Simulation summary

HSE gives a near-interface V_O–H complex for HfO2/SiO2 on Si(001) in model 2 (2.6 Å deep in a-SiO2 from interface 1 (top (001) surface of Si)) (remark: one site in one model; not checked against measurements) a H binding energy (positive if bound) relative to interstitial H 2.7 Å into amorphous SiO2, Fermi level at the VBM of Si of 0.05 eV, an energy gained by binding H, relative to interstitial H 2.7 Å into a-SiO2, for E_F at the centre of the Si gap of 0.28 eV and a H binding energy (positive if bound) relative to interstitial H 2.7 Å into amorphous SiO2, Fermi level at the CBM of Si of 0.25 eV.